formula; symmetry; case; functional; remark; result
the aqueous cleavage of the Si-P bond of Si(OH)3-PH2 (a cluster model of phosphorus-doped silicon) by water; -; 3 further explicit waters, in pure water, an alternative to the lowest path found, direct path with no adduct; LC-ωPBE-D3(BJ)/SMD//B3LYP-D4; this method missed its lab check; effective activation Gibbs energy at 25 °C (maximum rise above the lowest preceding minimum, reactants included) 102.5 kJ mol⁻¹
Ta₂C (tantalum hemicarbide); P3̄m1; F at a vacancy trap on the C sublattice; PBEsol on rescaled r²SCAN geometries; not checked against measurements; "log₁₀ c_v for 50% F trapping at 100 °C (c_v in vacancies per host atom) -17.1; log₁₀ c_v for 50% F trapping at 400 °C (c_v in vacancies per host atom) -10.0; log₁₀ c_v for 50% F trapping at 800 °C (c_v in vacancies per host atom) -6.7"
In-Ga-Zn oxide (amorphous, 1:4:1 metal atomic ratio); -; "O atom (bonded to 1 In, 1 Ga and 1 Zn; 3.40 Å from the defect) at interstitial H (charge -1; as H on metal; nearest metals In at 1.9 Å, Ga at 1.9 Å, Zn at 2.6 Å, Ga at 2.8 Å and Zn at 3.1 Å)"; r²SCAN; "not checked against measurements; a learned potential made the glass; usually not the lowest form at this charge; includes a lasting rearrangement of the glass; without the cell's charged background, about 0.2 eV higher per unit of positive charge; with the core hole its sign may differ"; "initial-state O 1s core-level binding energy shift relative to the O average in the defect-free film -0.29 eV; O 1s binding energy shift in the initial-state approximation, relative to the same atom without the defect 0.09 eV"
RuOF₄* → RuF₄* + O* on Ru(0001) already carrying 5.9 × 10¹⁴ CH₃/cm²; -; in-plane cell area 1.02 nm²; RPBE//rev-vdW-DF2; any barrier to entering the layer is left out; saddle-point energy with respect to the gaseous reactant -2.15 eV
bond scission of adsorbed SiHF that gives SiH* and F* on platinum (111); -; -; optB88-vdW//rev-vdW-DF2; not checked against measurements; Δ_rE for separately adsorbed species 1.66 eV
gas-phase dissociation WOCl4(thf)⁻ → WCl4(thf) + O⁻; -; thf: tetrahydrofuran; ωB97M-V//ωB97X-D3(BJ); not checked against measurements; dissociation energy at 0 K 7.61 eV
ZrSiO4; I41/amd; Ca on Zr's site; r²SCAN with HSE06 band edges; a further charge may be stable; "maximum stable charge state 0.00 e; lowest thermodynamically stable charge state -2 e"
wurtzite AlN with Zn on 4.17% of the cation sites and O on 4.17% of the anion sites; -; stress-free, one quasi-random Al46Zn2N46O2 cell; HSE06 on r²SCAN+rVV10 geometries; this method missed its lab check; calculated electronic band gap (counting any defect levels) 5.19 eV
S at the Σ5 (310)[001] symmetric tilt grain boundary in fcc Au; -; substituting on the most open Au site, one solute atom per 0.54 nm²; r²SCAN; this method missed its lab check; dopant or impurity segregation energy, bulk Au substitutional site as zero (negative if trapped) -0.58 eV
Si₃H₈ adsorbed on the mixed nickel/silicon-terminated (111) face of NiSi already covered with 6.9 chlorine atoms per square nanometer; -; in-plane cell area 1.16 nm²; rev-vdW-DF2; an adsorbed state may be short-lived; "shortest Si–Ni bond length between adsorbate and surface 2.69 angstrom; shortest H–Ni bond length between adsorbate and surface 1.62 angstrom; longest Si-H bond length in the adsorbate 1.58 angstrom; longest Si–Si bond in the adsorbed species 2.36 angstrom"
pre-reaction complex of the gas-phase oxidative addition Ru(CH₂CHCH₂)₂ + CH₄ → RuH(CH₂CHCH₂)₂(CH₃); -; S = 0; ωB97X-D3(BJ); -; "C-H bond length (bond that breaks during the reaction) 1.12 angstrom; Mayer bond order of the C–H bond broken in the reaction 0.88; separation of the ruthenium and carbon atoms between which the reaction forms a bond 2.56 angstrom; Mayer bond order of the Ru–C bond formed in the reaction 0.21; separation of the ruthenium and hydrogen atoms between which the reaction forms a bond 2.04 angstrom; Mayer bond order of the Ru–H bond formed in the reaction 0.12"
bare (111) facet of bixbyite-structured In₂O₃; -; ligand transfer O* + SOF2 → O-SOF* + F*, which hands F to a top In atom (originally bonded to 5 O), surface area of 1.78 nm² per cell; transition-state theory on ωB97M-V//r²SCAN+rVV10; "not checked against measurements; a higher saddle may lie on the way; a ligand has nearly transferred in the adsorbed state"; "common logarithm of the elementary-step rate constant in s⁻¹ at 150 °C, referenced to the adsorbed state -0.2; common logarithm of the elementary-step rate constant in s⁻¹ at 250 °C, referenced to the adsorbed state 2.4; common logarithm of the elementary-step rate constant in s⁻¹ at 350 °C, referenced to the adsorbed state 4.1"